Computed values

At the HISS level, Sc₄Cu₂GaAl intermetallic (R3̄m) shows an electronic density of states near the Fermi level (within about 0.4 eV) of 0.405 states/eV per atom. At the hybrid DFT (HSE06) level, the (010) surface plane of TaNb₂Mo₃ intermetallic (Amm2) (4.8 Å film) shows a work function φ of 3.68 eV. According to SCAN0, v_P⁰ in In₃PAs₂ (P6₃mc) (36-atom cell) has a net spin magnetisation per cell of 1 Bohr magnetons and a maximum local spin moment of 0.094 Bohr magnetons. According to optPBE-vdW, v_N⁰ (site 1 of 2) in scandium titanium nitride ScTi₅N₆ (C2/m) (36-atom cell, from the pure elements) (remark: doubtful: it includes the strain energy of another functional's geometry) has a formation enthalpy of 3.02 eV. According to HSE12s, Ta6Nb5 (C2/m) has an electronic density of states near the Fermi level (within about 0.4 eV) of 1.170 states/eV per atom. According to vdW-DF-cx, Na₃Ba₃SbBi₂ (P6̄2m) has a heat of formation of -0.84 eV atom⁻¹. According to AM05, Cd_Mg in Mg₃Ir₂CuIn₃ intermetallic (P6̄2m) (1 in 9) has an electronic density of states near the Fermi level (within about 0.4 eV) of 0.407 states/eV per atom. According to MACE-MPA-0 (machine-learned potential), a neutral vanadium-on-Ni antisite in V₂NiCu intermetallic (P4/mmm) (36-atom cell, from the pure elements) has a formation enthalpy of 0.63 eV.